Calculated properties

[GGA-PBEsol] Ni₅Al₄Si in P4/mmm, #123: energy of formation = -0.64 eV/atom